Simulation summary

* BiPbIn (space group Cm, No. 8): DFT-PBEsol computed band gap Eg 0.00 eV
* Re2YLaCSi2 (space group Cm, No. 8), lattice parameters set to LaYFe2CSi2 values: HSE12 N(E) within ~0.2 eV of EF 0.374 states/eV per atom
* ZnPd2CoSc4 (space group R-3m, No. 166): DFT-HSE06 ΔHf -0.63 eV per atom
* ordered Ge0.9Sn0.1 (space group I-4, No. 82), -0.8% biaxial strain parallel to (001): PET-MAD-S 1.6 (machine-learned potential) V/N 23.9 Å³ per atom
* Zn3Cd2Se3Te2 (space group Cm, No. 8), lattice parameters set to Mg2Zn3Se3Te2 values: DFT-PBEsol CBM effective mass 0.07 m_0
* PtS2O8 (space group C2/m): rev-vdW-DF2 (remark: without LO-TO splitting) highest Γ-point phonon frequency 1287 1/cm
* SnH3BCl5NSi (space group P21/m): B3LYP computed band gap Eg 6.59 eV
* Rh3Mn2P (space group P-3m1, No. 164): PBEsol+SOC N(E) within ~0.2 eV of EF 0.733 states/eV per atom, largest atomic spin magnetic moment 3.626 μB, magnitude of the largest atomic orbital magnetic moment 0.023 μB
* PtCo6Ge4 (space group P3m1, No. 156): DFT-HSE06 N(E) within ~0.4 eV of EF 0.259 states/eV per atom, spin polarization near EF -8.62 %, largest atomic spin magnetic moment 1.984 μB
* MgSr2O2I2 (space group C2/m, No. 12), -1% biaxial strain parallel to (001): DFT-HSE06 computed direct gap Eg,dir 4.506 eV, strain energy Es 1.479 meV per atom, average in-plane stress (σxx + σyy)/2 (tensile > 0) -0.918 GPa
* In3Al2As2Sb3 (space group R3m): DFT-r2SCAN V/N 30.1 Å³ per atom
* C3H5N9 (space group P-1, No. 2), under 4.5 GPa pressure: r2SCAN-L computed direct gap Eg,dir 3.099 eV